Calculated properties

Ga1 N3 Zr4 (No. 194), face: (0 0 1), rich: N
functional: r²SCAN
minimum surface energy among (001) terminations at the N-rich end of the chemical potential range: 2.08 J m⁻²
Φ of the (001) surface (lowest-energy termination, N-rich limit): 4.26 eV